Q: What does HSE06 on r²SCAN geometries give for the recoil ejection of Si from the surface of Cl-passivated Si(111) (one Cl per top-layer Si) (Si launched straight out along the surface normal, 4×Si-Si bonds, 2.83 Å under the highest atom, A = 1.15 nm², T = 0 K) (remark: the same calculation in r2SCAN missed its lab check on differences between elements' cohesive energies)?
A: The unrelaxed binding energy of Si (cost of removal as a neutral atom, all atoms fixed) is 9.19 eV.

Q: What does hybrid DFT (HSE06) give for a Mg atom occupying a Hf lattice site next to a C atom occupying an O lattice site (Mg$_\text{Hf}$–C$_\text{O}$) in ferroelectric orthorhombic HfO$_{2}$ (charge +1, spin 1/2, on the O site with 3 Hf at a mean 2.10 Å, about C1 symmetry, nucleus: O with 1 C at 1.41 Å, 2 Hf at 2.16 to 2.32 Å and 1 Mg at 2.34 Å, 1.41 Å from the atom with the most spin) (remark: the electron may be partly the host's own)?
A: The a$_{iso}$(¹⁷O) is -12.8 MHz, the ¹⁷O dipolar hyperfine coupling T (A∥ = a$_{iso}$ + 2T) is -14.0 MHz, the oxygen-17 quadrupole coupling constant (QCC) is -7.76 MHz, the η is 0.56, the Voronoi spin population of the atom is 0.081 electrons and the s-orbital spin population in the atom's PAW sphere is 0.002 electrons.

Task: estimate the rev-vdW-DF2 on r²SCAN+rVV10 geometries result for the reaction Si-O + CH3OH → Si-OCH3 + H-O of one molecule with one Si-O bond in organosilicate glass (SiCOH) with one methyl group to three Si (modelled as Si30C10O55H30) (lowest found in a search over such bonds) (remark: the same calculation in r2SCAN+rVV10 missed its lab check on reaction energies; the glass is a bond-switching model).
Answer: reaction energy relative to the gas-phase molecule and the pristine glass (negative = exothermic) -0.77 eV

Q: What does r²SCAN+rVV10 give for initially bare ZrN(100), after adsorbing 2.4 I per nm² (0.84 nm² cell)?
A: The ⟨q$_{Bader}$⟩, added I, CN_Zr = 2 is -0.68 e and the mean length of the I-Zr bonds formed by added I with Zr coordination number 2 is 3.139 Å.

Q: What does harmonic transition-state theory on rev-vdW-DF2 give for the reaction Rh(C2H4)2(Cp)* → Rh(C2H4)2* + (Cp)* on Rh(111) precovered with 7.6 CO per nm² (slab area 1.57 × 10⁻¹⁴ cm² per cell) (remark: this method missed its lab check on clean surfaces' barriers; DFT didn't follow the whole path; may be too fast, as any rise to the separated fragments isn't counted)?
A: The log10 of the forward rate coefficient in s⁻¹ at 200 °C is 5.6, the log10 of the forward rate coefficient in s⁻¹ at 300 °C is 6.8 and the log10 of the forward rate coefficient in s⁻¹ at 400 °C is 7.6.

Task: estimate the transition-state theory with Eckart tunneling on PBE0-D3(BJ)//ωB97X-D3(BJ) result for the protolytic elimination of HF from Ti(OH)$_{2}$F$_{2}$ + H$_{2}$O to form Ti(OH)$_{3}$F in the gas phase (remark: the same calculation in ωB97M-V missed its lab check on rates).
Answer: log₁₀ of the second-order rate constant (cm³ molecule⁻¹ s⁻¹) in the infinite-pressure limit at 100 °C -19.1, log₁₀ of the second-order rate constant (cm³ molecule⁻¹ s⁻¹) in the infinite-pressure limit at 200 °C -18.1, log₁₀ of the second-order rate constant (cm³ molecule⁻¹ s⁻¹) in the infinite-pressure limit at 300 °C -17.5 and log₁₀ of the second-order rate constant (cm³ molecule⁻¹ s⁻¹) in the infinite-pressure limit at 400 °C -17.0

Task: estimate the PBE0-D3(BJ) on r²SCAN+rVV10 geometries result for the reaction Ge-S + H2S → Ge-SH + H-S of one molecule with one Ge-S bond in GeS$_{2}$ in non-crystalline form (attack on Ge bonded to 2 S, cleaving one 2.42 Å bond to S that bridges 2 Ge at 89°, site chosen for low product energy) (remark: a learned potential made the glass).
Answer: calculated E$_{g}$ (Γ point, unreacted cell without the molecule) 3.00 eV and calculated band gap E$_{g}$ of the simulation cell (Γ point, pre-reactive complex) 3.10 eV

Task: estimate the ωB97X-D3(BJ) result for the gas-phase protolysis SiCl3OCH3 + CH3OH → SiCl2(OCH3)2 + HCl.
Answer: Si–Cl bond distance (reacting bond, first reactant) 2.03 Å, Si–Cl Mayer bond order in the first reactant (reacting bond) 1.21, Hirshfeld atomic charge on silicon in reactant 1 0.40 e, d(H–O) of the reacting bond in the second reactant 0.96 Å and Mayer bond order of the reacting H-O bond in the second reactant 0.98